Hf₂NiGa₃ [No. 8], (2 0 1̄) surface plane | r2SCAN (remark: on the first side of (20−1), C next to Ga, Hf and Ni, O to Ga and Hf) | r2SCAN energy of CO fragments coadsorbed on neighboring sites: -3.53 eV